Calculations on Pd(111) on a BaGeO3(001) substrate with r2SCAN+rVV10 (remark: this method failed a lab check: work of separation) yield an ideal work of separation (W_sep) of 0.98 J/m2.

With r2SCAN+rVV10, we obtain for TaC(100) on a hexagonal NbN(10-10) substrate an ideal work of separation (W_sep) of 1.60 J/m2, a minimum atom–atom distance between film and substrate of 2.24 Å and a contact potential difference Φ(TaC) − Φ(NbN) of -1.79 eV.